Crystal, Case, Method, Remark, Tilt of the tails from the surface normal [degrees]
clean iridium (111) surface, "ordered monolayer of the carboxylic acid C12H22O2 (R-COOH → RCOO* + ½ H2, R = undec-10-enyl), areal density 3.93 nm⁻², 1-molecule supercell", rev-vdW-DF2, this kind of calculation missed its lab check; such tilts were far too large, 46